Calculated properties

We ran PBEsol ΔSCF on r²SCAN+rVV10 geometries on an O atom (in CHO2; bonded to C; accepting an H bond from O) of the adsorbed product of the step OH* + HCOOH → O2CH* + H2O on hydroxylated rutile SnO2(110) with 4.7 terminal and 4.7 bridging OH per nm² (adsorbate coverage of 0.78 per nm²) (remark: its lab check passed, but had no case like this; the product may have lower forms) and found that its EB(O 1s) (adsorbate-free surface E_vac = 0, calibrated to one experimental line) is 537.25 eV and its O 1s binding energy shift relative to the substrate peak is 1.31 eV.

When an O atom (bonded to 2 In and 1 Ga; 3.91 Å from the defect) at an O vacancy holding two H (charge +2; as one H on metal and a hydroxyl; the missing O was bonded to 1 In and 2 Ga; nearest metals Ga at 2.0 Å, Ga at 2.1 Å, In at 2.4 Å, In at 3.0 Å and Ga at 3.7 Å) in amorphous indium gallium oxide with an atomic In:Ga ratio of 2:1 is calculated with LAK on r²SCAN geometries (remark: such values missed their lab check; a learned potential made the glass), the C_Q(¹⁷O) is 5.15 MHz.

We ran r²SCAN on HSE06 geometries on the Ge–Nb complex (Ge_{Zr}–Nb_{Zr}) in baddeleyite (ZrO2) (charge -2, spin 1/2, about C1 symmetry, nucleus: O with 3 Zr at 2.12 to 2.31 Å, 1 Nb at 2.18 Å and 1 O at 2.42 Å, 2.18 Å from the atom with the most spin) and found that its quadrupolar coupling constant χ of oxygen-17 is -1.38 MHz and its integrated spin magnetization in the atom's Voronoi volume is 0.033 electrons.

When a Si atom (bonded to 2 F, and to O of the surface) of intact adsorbed SiF2 on (OH + H)/Si(100)-(2×1) (one pair per dimer, all OH on one side of the row) (adsorbate coverage of 0.85 per nm²) is calculated with PBEsol ΔSCF on r²SCAN+rVV10 geometries (remark: its lab check passed, but had no case like this; the surface is metastable, as it has a lower form; at best metastable, as a reacted form is lower), the EB(Si 2p3/2) (adsorbate-free surface E_vac = 0, calibrated to one experimental line) is 106.51 eV and the Si 2p3/2 binding energy shift relative to the substrate peak is 2.80 eV.